A surface Hf atom (bonded to 6 O, and to Cl of the adsorbate; 1.1 Å below the adsorbate-free surface's top heavy atom) beside intact adsorbed ZrCl4 on clean m-HfO2(001) (coverage 0.95 per nm²) was studied in HSE06 ΔSCF on r2SCAN+rVV10 geometries (remark: its lab check passed, but had no case like this; the surface is metastable, as it has a lower form; partly dissociated, with a bond stretched by over 18%; a bond of the surface opens; less sure for a transition metal in a compound), where its EB(Hf 4f7/2) − EB(substrate Hf 4f7/2) equals 0.17 eV.